DFT results

tribromoborane (space group P63/m), at a pressure of 3 GPa by TASK -> theoretical Eg^dir 4.922 eV
ordered Zn0.5Mg0.5Se0.25Te0.75 (space group R3m), lattice fixed to that of Cd2Mg2SeTe3 by r2SCAN meta-GGA -> theoretical Eg^dir 1.637 eV